Computed values

Within PBEsol, Cd5MgSe3Te3 [P3m1] (+1% uniaxial strain along [0001], other dimensions held) is found to have a mean distance to the closest neighbouring atom of 2.705 Å, a shortest Se nearest-neighbour distance of 2.641 Å and a maximum distance from Se to its first-shell neighbors of 2.689 Å. Within r²SCAN, V4TiSi3 [I4/mcm] (+2.4% biaxial strain in the (001) plane, other dimensions held) is found to have a mean distance to the closest neighbouring atom of 2.489 Å, a shortest Si nearest-neighbour distance of 2.343 Å and a maximum distance from Si to its first-shell neighbors of 2.754 Å. Within LDA, a sheet of Sb2S3 is found to have a mean distance to the closest neighbouring atom of 2.506 Å, a vertical distance between the top and bottom atoms of 4.941 Å, a unit cell dimension a of 3.787 Å, a lattice constant b of 10.62 Å and a S-site bond distance averaged over the first neighbor shell of 2.737 Å. ZrHfSi2O8 [I-4m2] (+4.5% shear strain between [110] and [001]) was studied in PBE, where its mean distance to the closest neighbouring atom equals 1.726 Å, its shortest O nearest-neighbour distance equals 1.640 Å and its maximum distance from O to its first-shell neighbors equals 1.654 Å. Within PBE, VNbTa [Imma] (-2.25% biaxial strain in the (001) plane, other dimensions held) is found to have a mean distance to the closest neighbouring atom of 2.706 Å, a shortest V nearest-neighbour distance of 2.540 Å and a maximum distance from V to its first-shell neighbors of 2.584 Å. Within LDA, InAl5Sb6 [P31m] (+2% biaxial strain in the (0001) plane, other dimensions held) is found to have a mean distance to the closest neighbouring atom of 2.693 Å, a shortest Sb nearest-neighbour distance of 2.676 Å and a maximum distance from Sb to its first-shell neighbors of 2.822 Å. Within LDA, MnTiPb2O6 [P4/mmm] (-2.4% uniaxial strain along [110], other dimensions held) is found to have a mean distance to the closest neighbouring atom of 2.036 Å, a shortest O nearest-neighbour distance of 1.850 Å and a maximum distance from O to its first-shell neighbors of 1.962 Å. Ni2PdHfGe2 [P4mm] (+3.6% shear strain between [100] and [001]) was studied in PBEsol, where its mean distance to the closest neighbouring atom equals 2.447 Å, its shortest Pd nearest-neighbour distance equals 2.543 Å and its maximum distance from Pd to its first-shell neighbors equals 2.900 Å.